DFT results

Crystal	Functional	Remark	Result
Pmn21 Cu2ZnSiS4(110) on Ibam SiSe2(100)	r2SCAN+rVV10 with HSE06 band edges	-	valence band discontinuity ΔEv (positive if higher in Cu2ZnSiS4) 0.90 eV; conduction band discontinuity ΔEc (positive if higher in Cu2ZnSiS4) 0.94 eV
NiSi2 contact on ZnTe(001)	r2SCAN with HSE06 band edges	this method failed a lab check: a barrier's change between two contacts on one III–V crystal; this method failed a lab check: a barrier's change between two nitrides or other such compounds on Si or Ge	Schottky barrier Φn 1.73 eV; Schottky barrier Φp 0.23 eV
a-Ga2Zr2O7 deposited on GaN	r2SCAN with hybrid band edges	a learned potential made the glass	valence band discontinuity (barrier for holes from GaN into Ga2Zr2O7) 1.136 eV
ZrAg contact on 4H-SiC(000-1)	r2SCAN with HSE06 band edges	this method failed its lab check	Schottky barrier Φn 2.19 eV; Schottky barrier Φp 0.95 eV
interface between Mo(110) and CuAlO2(01−12)	r2SCAN+rVV10	this method failed its lab check	ideal work of separation 2.11 J m⁻²; min(W_sep, 2γ_metal) 2.11 J m⁻²; Young–Dupré contact angle 112 deg
Fe(100) [Im-3m] with a MgAl2O4(100) [Fd-3m] overlayer	r2SCAN+rVV10	this method missed its lab check	film's out-of-plane static permittivity 7.97
Ga2Te5(101) [I4/m] with a MoO3(100) [Pnma] overlayer	r2SCAN+rVV10	-	ideal work of separation 0.20 J m⁻²; closest atomic contact across the interface 2.12 Å; dipole-induced potential shift at the interface 0.99 eV
Pb3In electrode on a-Al2O3	r2SCAN meta-GGA	a learned potential made the glass; this method failed a lab check: effective work function on HfO₂	EWF 3.980 eV
WN contact on Si(001)	r2SCAN with HSE06 band edges	this method failed its lab check	Schottky barrier Φn 0.76 eV; Schottky barrier Φp 0.36 eV
CdBr2(0001) [P63mc] [4H polytype] with an Au(111) [Fm-3m] overlayer	r2SCAN+rVV10	this method failed a lab check: work of separation	ideal work of separation 0.37 J m⁻²
amorphous La0.7Si0.3O1.65 on monolayer MoSe2	r2SCAN meta-GGA	a learned potential made the glass; this method failed its lab check	gate dielectric density 5.313 g/cm^3; electronic contribution to the insulator's dielectric constant 3.626
Lu(0001) [P63/mmc]/Dy2O3(110) [Ia-3] interface	r2SCAN+rVV10 with HSE06 band edges	this method failed a lab check: a barrier's change between two metals on one substrate; 4f levels left out	Schottky barrier Φn 0.88 eV; Schottky barrier Φp 4.61 eV
NaF(100) [Fm-3m] with a NbN(100) [Fm-3m] overlayer	r2SCAN+rVV10	this method failed a lab check: work of separation	ideal work of separation 1.38 J m⁻²
amorphous Ba0.7Si0.3O1.3 on 4H-SiC	r2SCAN with hybrid band edges	a learned potential made the glass; this method failed a lab check: barrier for electrons	conduction band discontinuity (Ba0.7Si0.3O1.3 minus 4H-SiC) 1.007 eV
F-43m InP(100) on I-42d CuAlTe2(001), fit 2	r2SCAN+rVV10	not checked against measurements	valence band discontinuity ΔEv (positive if higher in InP) -0.97 eV; conduction band discontinuity ΔEc (positive if higher in InP) -1.48 eV
a-LuTbO3 deposited on GaN	r2SCAN with hybrid band edges	a learned potential made the glass; this method failed a lab check: barrier for electrons; 4f levels left out	conduction band discontinuity (LuTbO3 minus GaN) 1.235 eV